At the r2SCAN level, an extra B atom in amorphous Ti35Al15N50 (in one cell, at the highest saddle of the easiest endless path, with nearby atoms N 1.43, N 1.44, Ti 2.23, Ti 2.33, Ti 2.53 Å away) (remark: a learned potential made the glass) shows an imaginary mode frequency of B, lowest of three, host atoms frozen of 148 cm⁻¹, a frequency of the second-lowest of the three boron vibrational modes with the host held fixed of 587 cm⁻¹ and a wavenumber of the highest of three localised boron modes in a rigid host of 1014 cm⁻¹.